crystal; space group; theory; remark; formation energy referenced to the Fm-3m phases of Tl2AgTiF6 and Cs2AgTiF6 [meV per atom]
cubic CsTlAgTiF6; F-43m, #216; PBE; doubtful: the cell and its end members may not have kept one structure; 6.361